Q: What does DFT (PBEsol) give for ZrCrAlC (P-6m2) (remark: without LO-TO splitting)?
A: The highest zone-center phonon frequency is 620 cm⁻¹.

Task: estimate the DFT (PBEsol) result for TaFe4Al3 (P4/mmm) (remark: without LO-TO splitting).
Answer: highest zone-center phonon frequency 375 cm⁻¹